AgMgGaSe3 in Cm | r²SCAN+rVV10 | lowest antisite pair formation energy 0.21 eV
Ag2GeO3 in P212121 | HSE | calculated lowest direct bandgap 1.33 eV
OsGaAl in Fdd2, (113) face | r²SCAN (remark: may be polar) | surface energy γ 2.05 J/m^2
Ga2O3 in P-3m1 | r²SCAN+rVV10 | formation energy from the elements -1.97 eV atom⁻¹; vs experiment: Ga2O3 (β, monoclinic, C2/m): formation enthalpy -1089.1 kJ/mol
Zr3Te in I-4 | r²SCAN | magnetization M 0.00 Bohr magnetons per atom
Zn23SnTe24 in P-4m2 | r²SCAN+rVV10 | volume per atom 28.8 Å^3/atom
Lu8Ge3RuO20 in P1, (110) face | r²SCAN (remark: may be polar) | surface energy γ 1.06 J/m^2
Mg2HgS3 in Cmc21 | HSE | calculated band gap 3.02 eV
Rb2Zn3O4 in C2/c | r²SCAN | shear modulus μ 31 GPa | Young's modulus E 80 GPa
Hg2CdSe2S in Cmc21 | HSE | calculated band gap 0.62 eV
LiMg2InTe4 in Pmn21 | r²SCAN+rVV10 | formation energy from the elements -0.88 eV atom⁻¹
Pb4SiS5 in P1 | r²SCAN | hydrogenic acceptor binding energy 24.5 meV | effective acceptor Bohr radius aA 12.7 Å | static permittivity εs in the screened Coulomb potential of a point charge 23.1
KSn30MoSe32 in P1 | r²SCAN+rVV10 (remark: the magnetic order is undecided) | maximum on-site magnetic moment 1.95 Bohr magnetons | magnetization 0.02 T | energy of the lowest non-ferromagnetic order relative to the ferromagnetic state 0.0 meV per magnetic atom
SrMn15S16 in R-3m | HSE | calculated band gap 2.75 eV
Heusler Ru2HfSn in Fm-3m, (111) surface | r²SCAN+rVV10 | surface energy γ 3.05 J/m^2
V2Si4O13 in C2 | r²SCAN+U | surface oxygen vacancy formation energy 3.42 eV
Nb3Te2Br4 in C2/m | r²SCAN+D4 | ρ 5.94 g cm⁻³ | E_compound − E_competing phases 22 meV/atom | electronic density of states at the Fermi level N(EF) 0.20 per eV per atom
PbCdBr4 in I41/a | the RPA on the rivals' mixture (on r²SCAN's orbitals) | energy above the mixture of competing phases (RPA) 37 meV/atom
Li5Ag5Sc6In4O20 in C2/m, (203) face | r²SCAN (remark: may be polar) | surface energy γ 1.07 J/m^2
Ti8Mn2Fe3Ir3Pb2 in I4/mmm | r²SCAN | maximum on-site magnetic moment 4.04 Bohr magnetons | magnetization 0.30 T | magnitude of the spin polarisation of the Fermi-level density of states 29 % | energy of the lowest non-ferromagnetic order relative to the ferromagnetic state 9 meV per magnetic atom
ScSiTeSe2 in P-1 | r²SCAN+rVV10 | formation energy from the elements -1.07 eV atom⁻¹
NbMo3Co4Si4 in Cm | r²SCAN | magnetization M 0.00 Bohr magnetons per atom
Y2RuIr3 in R-3m, (20-25) surface | r²SCAN | E_vac − EF 3.50 eV
Li3Mg5Ti14Si2O32 in P1 | r²SCAN+U | ρ 3.81 g cm⁻³ | E_compound − E_competing phases 46 meV/atom
Ni2TaAl in Fm-3m | r²SCAN | volume per atom 13.0 Å^3/atom
CoAlGe2Te6 in R3 | r²SCAN+rVV10 | ρ 5.99 g cm⁻³ | E_compound − E_competing phases 25 meV/atom | cohesive energy 3.38 eV atom⁻¹
ThPtSn in F-43m | r²SCAN | ρ 11.54 g cm⁻³ | E_compound − E_competing phases -111 meV/atom | cohesive energy 6.11 eV atom⁻¹
ZnInGaP4H4 in I-4, start: r²SCAN | G₀W₀@r²SCAN | min. Eg^dir (G0W0, r2SCAN start) 3.14 eV | ΔEg (direct minus fundamental, G0W0 from r²SCAN) 0.00 eV
ZnTiSiO5 in Cc, (010) surface | r²SCAN | surface energy γ 1.31 J/m^2
ZrWCo4 in F-43m, (110) surface | r²SCAN | E_vac − EF 4.25 eV
Al35N36H3 in P3m1 | HSE | calculated band gap 5.12 eV
YZrNi2 in Amm2 | r²SCAN | shear modulus μ 28 GPa | Young's modulus E 76 GPa